* H⁺ dissociation from aqueous [BF(OH)3]⁻ to form [BOF(OH)2]²⁻: r²SCAN-D4/SMD//B3LYP-D4 with 12 explicit outer waters (remark: the same calculation in ωB97M-V/SMD missed its lab check; the method's mean absolute error on like measurements is 2.6 log units) dissociation constant (pKa, 25 °C) 15.0